First-principles data

reaction Ru(tmm)(CO)3* → Ru(tmm)(CO)2* + CO* on Ru(10-11), tmm: trimethylenemethane / rev-vdW-DF2 (remark: the saddle is mainly another motion than the bond's breaking) / Ru–C distance in the transition state, breaking bond 2.16 Å / magnitude of the imaginary frequency at the transition state in the rigid-slab approximation 62 cm^-1 / net Bader charge of the adsorbate at the transition state -1.09 e / ZPE difference between transition state and initial state 0.00 eV